crystal  space group  system  functional  remark  result
Zr5N2  C2/c  (20-1) surface  RPBE  on the Zr side of (20−1), next to Zr  ΔE‡(H2O* dissociation, RPBE) 0.28 eV; RPBE transition-state energy for H2O dissociation -0.428 eV; RPBE energy of H2O fragments coadsorbed on neighboring sites -3.35 eV
(010) orthorhombic MgN3Ti2 surface  Pnma, no. 62  -  RPBE  on (010), O next to Ti, H to N and Ti  ΔE‡(H2O* dissociation, RPBE) 0.20 eV; RPBE transition-state energy for H2O dissociation -0.12 eV